Calculated properties

According to SevenNet-0 (machine-learned potential), tetragonal TlHBr₂ [I4/mcm] has a wavenumber of the lowest-lying optical phonon at the Brillouin zone centre (negative if imaginary) of -743.9 cm⁻¹. According to MACE-MPA-0 (machine-learned potential), trigonal CsGaBiH [P3m1] has a wavenumber of the lowest-lying optical phonon at the Brillouin zone centre (negative if imaginary) of 52.61 cm⁻¹.